Computed values

When a palladium atom occupying a copper lattice site (Pd_Cu) in BaCu2Al3 (P6/mmm, #191) (substituted fraction x = 1/12) is calculated with AM05 (remark: doubtful: it includes the strain energy of another functional's geometry), the ΔE_sub is -1.2 eV.

When MgZnHfO4 (Cm) is calculated with MACE-MPA-0 (machine-learned potential), the volume is 13 Å^3/atom.

When a MgYPt2(110) slab (P4/mmm, #123) (9.8 Å thick layer) is calculated with BLYP (remark: doubtful: it includes the strain energy of another functional's geometry), the surface energy σ is 0.8 J/m².

When MgGeP2 (Fdd2, #43) is calculated with DFT (r2SCAN), the median optical excitation energy is 4.707 eV.

We ran rMS-RPBEl on Ca2Ir3NiGe4 (C222) and found that its N(E) within ~0.4 eV of EF is 0.535 states/eV per atom.

When a Sr3MgIn(001) slab (Cmcm, #63) (11.5 Å thick layer) is calculated with DFT (LDA) (remark: doubtful: it includes the strain energy of another functional's geometry), the surface energy σ is 0.7 J/m².

We ran DFT-PBEsol on La2AuAl7 (C222) and found that its N(E) within ~0.4 eV of EF is 0.366 states/eV per atom.

We ran DFT (r2SCAN) on a Cs2AuCuSe2(010) slab (C2/m, #12) (5.4 Å thick layer) and found that its surface energy σ is 0.2 J/m².

We ran DFT-PBEsol on ordered ScRu2Ga0.5Al0.5 (P4/mmm, #123) and found that its N(E) within ~0.4 eV of EF is 0.993 states/eV per atom.

When Fe4Pt5 (I4/mmm, #139) is calculated with r²SCAN+rVV10 (remark: doubtful: it includes the strain energy of another functional's geometry), the formation enthalpy is -0.2 eV/atom.

We ran DFT (LDA) on a neutral zirconium vacancy defect (Vac_Zr) in Y3Zr2N4 (P-3m1, #164) (supercell of 36 atoms) and found that its N(E) within ~0.4 eV of EF is 0.447 states/eV per atom.

We ran r²SCAN+SOC on a Ti4C2PSe(11-20) slab (P-6m2, #187) (8.0 Å thick layer) and found that its N(E) within ~0.2 eV of EF is 0.453 states/eV per atom.